When S substituted for Ge in an amorphous Ti0.50(Si,Ge)0.50 contact layer on Si0.5Ge0.5 (wide sample 7, site 15, 5 Ti and 1 Ge neighbors) is calculated with a tunnelling model on r2SCAN (VASP, relaxed), the log10 of the specific contact resistance in Ω cm² is -8.74.
When the S-for-Si substitution in layer 1 of a-Hf0.50Si0.50/Si interface sample 4 (site 3, NN: 1 Hf + 4 Si) is calculated with a tunnelling model on HSE06 + SOC, the log10 of the specific contact resistance in Ω cm² is -9.14.
We ran a tunnelling model on r2SCAN (VASP, relaxed, spin orbit: False) on In substituting for Si in plane 3 (site 2, 4 Si neighbors) at the a-Ti0.50Si0.50/Si interface, sample 5 and found that its log10 of the specific contact resistance in Ω cm² is -9.02.
We ran a tunnelling model on HSE06 + SOC on the Si-site Ga impurity in the amorphous overlayer of Ti0.33(Si,Ge)0.67/Si0.5Ge0.5 contact sample #4 (site #7, neighbors Ti ×4, Ge ×2, Si ×2) and found that its log10 of the specific contact resistance in Ω cm² is -8.67.